CoLa6Te2 in P31m, #157 was studied in r2SCAN, where its electronic density of states near the Fermi level (within about 0.4 eV) equals 1.039 states/eV per atom.
Within vdW-DF2, neutral antisite Cr on the Te sublattice (next to 2 Cr and 1 V) in Cr3InTe8V in R3m, #160 (26-site supercell) is found to have an electronic density of states near the Fermi level (within about 0.4 eV) of 0.391 states/eV per atom, a DOS spin polarization near E_F of 73.17 %, a total magnetization of the cell of 27.64 μ_B and a largest local spin magnetic moment μ_spin of 3.845 μ_B.
Within r2SCAN, a N dopant on a S site (next to 2 Mn and 1 Ni) in MnNiS4 in Imma, #74 (6.25% N doping) (remark: not the ground state) is found to have an electronic density of states near the Fermi level (within about 0.4 eV) of 0.273 states/eV per atom, a DOS spin polarization near E_F of 1.63 %, a total magnetization of the cell of 10.71 μ_B and a largest local spin magnetic moment μ_spin of 3.012 μ_B.
A Nb dopant on a Hf site in Hf3NZn3 in Fd-3m, #227 (site fraction 1/12) was studied in HSE06, where its electronic density of states near the Fermi level (within about 0.4 eV) equals 0.453 states/eV per atom.